Formula & Symmetry & System & Functional & Remark & Result & measured \\
\hline
Fe$_2$Co & I4/mmm & - & r2SCAN & - & maximum local moment m$_{max}$ 2.94 Bohr magnetons; magnetic polarization J 2.51 T; abs((N_↑ − N_↓)/(N_↑ + N_↓)) at E$_F$ 14 %; magnetic energy difference ΔE = E$_{other}$ − E$_{FM}$ (lowest-energy other order) 279 meV per magnetic atom & Fe2Co (phase not stated): saturation magnetisation = 2.43 T (298 K, saturation induction, approximate composition) \\
Ba$_2$SnS$_4$ & P2$_1$/c & (110) surface plane & r2SCAN & - & surface energy σ 0.29 J/m^2 & - \\
KC$_3$O$_4$N$_3$ & C2/c & - & HSE06 & - & theoretical bandgap 4.32 eV & - \\
Na$_2$AgP & P6$_3$/mmc & - & r2SCAN & - & ΔH$_f$ -0.36 eV/atom & - \\
PbZrO$_4$ & P2$_1$ & - & r2SCAN & - & crystallographic density D$_x$ 7.87 g/cc; ΔE vs. competing phases 29 meV/atom; atomisation energy per atom 5.61 eV/atom & - \\
Ti3Sn2O10 & P-421m & - & r2SCAN & - & ΔH$_f$ -2.72 eV/atom & - \\
K$_2$Cd$_3$SiP$_4$ & P$\bar{3}$m1 & (02$\bar{2}$1) surface plane & r2SCAN & - & surface energy σ 0.34 J/m^2 & - \\
Hf$_2$ZrN$_4$ & Cmcm & - & a search for surface states (r2SCAN) & - & theoretical extension of empty surface states into the gap from the conduction band edge 0.00 eV; theoretical extent of occupied surface states into the band gap 0.00 eV; theoretical energy range of the band gap covered by surface states 0.00 eV & - \\
Ag$_4$Mn$_3$O$_8$ & R32 & (10$\bar{1}$1) surface plane & r2SCAN+U & may be polar & surface energy σ 0.92 J/m^2 & - \\
Mo3I8 & P21/c & (100) surface & r2SCAN+rVV10 & - & surface energy σ 0.13 J/m^2 & - \\
CaMg12 & I4/mmm & - & r2SCAN & - & crystallographic density D$_x$ 1.74 g/cc; ΔE vs. competing phases 14 meV/atom; atomisation energy per atom 1.76 eV/atom; density of states at the Fermi level 0.33 per eV per atom & - \\
Ra$_5$Nb$_4$O$_{15}$ & P$\bar{3}$m1 & - & r2SCAN & - & cell volume per atom 15.1 Å³/atom & - \\
stannite-type copper zinc silicon sulfide & - & - & the study of doping limits (r2SCAN, against HSE06's band edges) & - & n-type pinning energy below the CBM 1.41 eV; p-type dopability limit above the valence band edge 0.20 eV & - \\
cubic perovskite KPaO$_3$ & - & - & DD-r2SCANH with spin-orbit coupling & - & theoretical bandgap 5.29 eV & - \\
neptunium triiodide & Cmcm & - & r2SCAN+rVV10 & - & magnetic moment per atom 0.00 μB per atom & - \\
GeAsSe & Pnna & start: r²SCAN & G0W0 from r2SCAN & - & G0W0-corrected r2SCAN minimum direct band gap 2.66 eV; E$_g$,dir − E$_g$ (G0W0 on r2SCAN) 0.11 eV & - \\